Crystal & Case & Method & Remark & Result \\
\hline
clean GaAs(110) & reaction Si2H6(g) → SiH3* + SiH3* (dissociative adsorption; SiH3 goes to the Ga atom and SiH3 to the As atom) at two bonded surface atoms (bare Ga and bare As), 1.35 nm² cell & r2SCAN+rVV10 & this method missed its lab check on barriers & activation barrier (from the adsorbed state) 1.26 eV; transition-state energy (relative to the separated reactants) 0.81 eV; reverse barrier 1.84 eV; overall barrier (largest rise from any state to a later one) 1.26 eV \\
shorted capacitor of tetragonal (P42/nmc) Hf0.5Zr0.5O2 (100) between O-ended RuO2(100) electrodes & 8 cation planes thick, ordered alloy, clamped to the polar phase's lattice, pseudocubic indices, fourfold axis in the plane along the polar phase's long axis, rutile RuO2 strained to fit the film, abrupt single-domain model, at the narrower of its two interfaces & r2SCAN+rVV10 & not checked against measurements; an electrode reconstructed; the film reconstructed here & areal density of contacts from the film's Hf to the electrode's Ru 7.6 per nm²; shortest length of contacts from the film's Hf to the electrode's Ru 2.94 Å; mean length of contacts from the film's Hf to the electrode's Ru 3.34 Å \\
W(110), with half a layer of O in threefold hollows (2×1), after adsorbing 14.2 F per nm² & removal of one surface atom as WOF4(g), 1.13 nm² cell & r2SCAN+rVV10 & not checked against measurements; a rebuilt layer, which a real surface needn't reach; an upper bound & removal energy (at the easiest site found, with any ligands taken from the surface) 1.74 eV \\
anatase TiO$_{2}$(001) hydroxylated to 4.7 terminal OH groups/nm² & Ti atom (in C8H25N4Ti; bonded to 4 N, and to O of the surface) of reacted Ti(NMe2)4 (turned into C8H25N4Ti (with H from the slab, on O)), coverage 0.78 × 10¹⁴ cm⁻² & r2SCAN ΔSCF on r2SCAN+rVV10 geometries & its lab check passed, but had no case like this; the real surface's full reconstruction is left out; its calibration, in a metal, may not carry over; other products may be lower; less sure for a transition metal in a compound & core-level Ti 2p3/2 binding energy (from the vacuum level of the adsorbate-free surface, calibrated to one measured line) 461.79 eV \\